NiSi (Pnma, orthorhombic), MnP type, b < a < c, under hydrostatic tension
functional: RPBE
remark: not checked against measurements; not well converged with the k-mesh, so an early peak may not be real; in r2SCAN an instability sets in before the peak
theoretical isotropic tensile strength σ_th (first peak in true stress): 22.2 GPa
average linear strain (engineering) at peak stress: 11 %

a-InGaZnO (In:Ga:Zn = 3:2:1), O atom (bonded to 3 In at 2.05 to 2.28 Å), pristine, quenched model 5
functional: LAK on r²SCAN geometries
remark: such values missed their lab check; a learned potential made the glass
¹⁷O C_Q: 4.54 MHz

3C-GaP, O–H defect pair (O(P)–H(i)), charge +1, spin 1/2, about Cs symmetry, nucleus: Ga with 4 P at 2.36 Å, 3.74 Å from the atom with the most spin
functional: HSE06
remark: this charge is never the stable one
net spin within the atom's Voronoi cell: 0.019 electrons
site-projected net spin of s character (PAW sphere): 0.005 electrons
integrated p spin density inside the atomic PAW sphere: 0.009 electrons
d contribution to the site's PAW-sphere spin magnetisation: 0.004 electrons

the aqueous conversion of [TiCl5(H2O)]²⁻ (octahedral, doublet) to [TiCl5]²⁻ (trigonal bipyramidal, doublet), balanced by liquid water
functional: PBE0-D3(BJ)/SMD//B3LYP-D4 with no outer waters
remark: not checked against measurements
standard Gibbs free energy change at 25 °C: 6.4 kJ mol⁻¹

amorphous In-Ga mixed oxide with a molar In-to-Ga ratio of 1:2, Ga atom (bonded to 4 O at 1.82 to 1.87 Å), pristine, quenched model 4
functional: r²SCAN with semicore states
remark: such values missed their lab check; a learned potential made the glass
⁷¹Ga NMR quadrupolar coupling parameter C_Q: -21.2 MHz

InP(110) (clean surface), reaction H2O(g) → OH* + H* (dissociative adsorption; OH goes to the In atom and H to the P atom) at two top atoms that face each other across a trough (bare In and bare P), 1.47 nm² surface cell
functional: transition-state theory on r²SCAN+rVV10
remark: this method missed its lab check on barriers
log10(r/s⁻¹) per free site from the gas at 1 Torr and 400 °C: 3.8
log10(r/s⁻¹) per free site from the gas at 1 Torr and 550 °C: 3.6
log10(r/s⁻¹) per free site from the gas at 1 Torr and 700 °C: 3.5
log10 of the rate constant (s⁻¹) for reaction from the adsorbed state at 400 °C: 7.3
log10 of the rate constant (s⁻¹) for reaction from the adsorbed state at 550 °C: 8.3
log10 of the rate constant (s⁻¹) for reaction from the adsorbed state at 700 °C: 9.1

TiC (Fm-3m, cubic), Ta hopping between interstitial positions
functional: r2SCAN
Bader charge on Ta in the most stable configuration: 2.07 e
local magnetic moment on Ta in the most stable configuration: 0 Bohr magnetons
defect relaxation volume in the ground state: 24.9 Å3
d_min(Ta-C) in the lowest-energy configuration: 2.17 Å

H3PO4-induced splitting of Si(CH3)2(NH2)-NHSiH3 (SiCN model cluster) at its Si–N bond with H3O⁺ as co-reactant under aqueous conditions, associative mechanism, 3 additional explicit waters, preformed etchant complex at 1 mol/L
functional: PBE0-D3(BJ)/SMD//B3LYP-D4
remark: this method missed its lab check; the vibrations don't confirm a saddle; ωB97M-V's Si-N barriers are far below those from measured etch rates
Gibbs free energy barrier at 25 °C (largest rise from the reactants or any preceding minimum): 27.0 kJ mol⁻¹
log10 k (Eyring, per bond, k in s⁻¹, 25 °C, 1 M preassociated etchant): 8.1